Calculated properties

[r²SCAN] diamond cubic silicon (Fd-3m), Te at a substitutional site adjacent to Te at a substitutional site, most stable geometry for each charge state: relaxation volume in charge state +1 with the Fermi level at the valence band maximum = 25.2 Å^3, relaxation volume for q = +1, EF at the CBM = 22.4 Å^3, ∂E^f/∂ε_biax, (001) plane, tensile ε > 0, q = +1, EF = VBM = -193 meV/%, strain derivative of the defect formation energy for uniaxial stress along [110] (tensile strain positive), charge state +1, EF at the VBM, minimum over defect orientations = -106 meV/%, strain coefficient of the formation energy (tension positive) for uniaxial loading along [110] with free lateral relaxation, most positive over orientations, charge +1, Fermi level at EV = -75 meV/%
[r²SCAN] cubic aluminum antimonide, Fe interstitial, net charge: +1, number of unpaired electrons: 3: 4th to 6th shortest Fe–Sb interatomic distance = 3.15 Å, bond-stretching force constant k between Fe and its 4th through 6th closest Sb atoms = 0.4 eV/Å²
[r2SCAN with HSE06 band edges] zinc-blende CdS (F-43m), Mn on Cd's site, in the growth that favours it most, with chemical potentials relative to the elements of -0.77 eV for Mn and 0 eV for Cd (remark: not checked against measurements): E_f(q = 0, EF = E_VBM) = 0.10 eV, formation energy with the Fermi level at midgap = 0.10 eV
[RPBE] Si DB with Si_2O backbonding near the HfO2/Si(001) interface, 0.6 Å into the Si from interface 2, the lower (001) face of Si against HfO2, total charge 0, reaction: Si• + H2 → Si-H + H (remark: one path at one site in one model; the same calculation in HSE06 missed its lab check): ΔE_rxn (separated reactants → separated products) = 1.19 eV
[dielectric-dependent range-separated hybrid r2SCAN] Cl on N's site beside Cl on N's site in free-standing monolayer h-BN (remark: such values missed their lab check): (+1/0) CTL above the VBM = 1.18 eV, (+1/0) charge transition level relative to the vacuum level = -6.66 eV
[r²SCAN] a-InZnO (In:Zn = 1:2), Zn atom (bonded to 4 O; 3.83 Å from the defect) at an O vacancy holding two H (charge 0; as two H on metals; the missing O was bonded to 2 In and 2 Zn; nearest metals In at 2.1 Å, Zn at 2.2 Å, Zn at 2.4 Å, In at 2.8 Å and Zn at 3.0 Å) (remark: such values missed their lab check; a learned potential made the glass; includes a lasting rearrangement of the glass): QCC C_Q for Zn-67 = -16.0 MHz, EFG asymmetry parameter η = 0.88
[r²SCAN] amorphous In-Ga-Zn oxide (In:Ga:Zn = 1:2:1), Ga atom (neighbours O at 1.86, 1.90 and 1.93 Å; H at 1.54 Å; nearest metal Ga at 3.21 Å; 1.54 Å from the defect) at interstitial H (charge -1; as H on metal; nearest metals Ga at 1.5 Å, Ga at 2.6 Å, Ga at 2.8 Å, Ga at 3.4 Å and Zn at 3.4 Å) (remark: not checked against measurements; a learned potential made the glass; usually not the lowest form at this charge; includes a lasting rearrangement of the glass; without the cell's charged background, about 0.2 eV higher per unit of positive charge; with the core hole its sign may differ): initial-state Ga 1s core-level binding energy shift relative to the Ga average in the defect-free film = 0.00 eV, Ga 1s binding energy shift without final-state effects, relative to the same atom in the absence of the defect = -0.22 eV
[binary-encounter-Bethe (BEB) theory on G0W0 levels//ωB97X-D3(BJ)] gaseous MoCpCl, name: chloro(cyclopentadienyl)molybdenum (remark: not checked against measurements): electron-impact TICS at 8 eV = 0.339 Å², electron-impact TICS at 10 eV = 1.24 Å², electron-impact TICS at 12 eV = 2.69 Å², electron-impact TICS at 15 eV = 5.58 Å², electron-impact TICS at 20 eV = 10.3 Å², electron-impact TICS at 30 eV = 16.6 Å²
[RPBE ΔSCF on r2SCAN+rVV10 geometries] adsorbate-free Ta (110) facet, C atom (bonded to 3 F and C; one of 2 alike) of intact adsorbed hexafluoroacetylacetone (enol), 0.81 nm⁻² coverage (remark: not checked against measurements): core-level C 1s binding-energy shift (relative to C bonded to 3 F and C in gaseous Hhfac, a mean over 2 such atoms, after adding the adsorbate-free surface's work function) = -2.47 eV
[HSE] ferroelectric orthorhombic hafnium oxide, Al dopant on a Hf site adjacent to a Si dopant on a Hf site, most stable geometry for each charge state (remark: not checked against measurements): relaxation volume in charge state -3 with the Fermi level at the valence band maximum = 9.4 Å^3, relaxation volume for q = -3, EF at the CBM = 5.2 Å^3, ∂E^f/∂ε_biax, (001) plane, tensile ε > 0, q = -3, EF = VBM = -285 meV/%, rate of change of formation energy with axial tensile strain, stress applied along [100] only, charge -3, electron chemical potential at the valence band maximum = -23 meV/%
[r2SCAN+rVV10] shorted metal-insulator-metal capacitor with RuAl(110) electrodes and a wurtzite AlN(0001) dielectric, 8 cation planes thick, CsCl-type RuAl strained to fit the film, abrupt single-domain model, polarized from bottom to top, with one N vacancy in the outermost layer at the bottom interface, one per 83 Å², neutral cell, planes counted from the interface that the polarization points away from (remark: not checked against measurements; the electrode is strained by up to 6.2%; an electrode reconstructed): average Bader charge of the cations in cation plane 7 = 2.39 e, average Bader charge of the cations in cation plane 8 = 2.20 e
[LDA on r2SCAN+rVV10 geometries] shorted Hf0.5Zr0.5O2-based FeCAP (Pca21 phase, (111) orientation) with Pt(111) electrodes, 6 cation planes thick, ordered alloy, fcc Pt strained to fit the film, abrupt single-domain model, polarization counted from cubic fluorite, with La in place of all the outermost cations and 1/2 O removed for each outermost cation at its top interface, at the top electrode (remark: the same calculation in r2SCAN+rVV10 missed its lab check; an electrode reconstructed; includes any change in the interface's bonding): ΔΦB for electrons (P away from electrode − P toward electrode) = 0.36 eV